Computed values

Pd9MnMg2 (P4/mmm) by DFT (r2SCAN) -> density of states at the Fermi energy 0.93 per eV per atom